RPBE run on F at the coincidence boundary between Cu (001) and TiN (001), A = 0.83 nm² per solute, coincidence lattice of 13:9 surface meshes, azimuthal rotation 33.7°, TiN strained by 1.5% and 1.5% (remark: the same calculation in r2SCAN missed its lab check; an idealized interface, with no sites tried inside the TiN) finished: Rice-Wang change in the work of separation per solute atom (negative if embrittling) (solute on the Cu fracture surface) = -0.91 eV